DFT results

| compound | space group | functional | in-plane (ab) electron effective mass [mₑ] | m_e* along c [mₑ] |
|---|---|---|---|---|
| ordered Ga0.5Al0.5Sb | #160 | r²SCAN+rVV10 | 0.063 | 0.12 |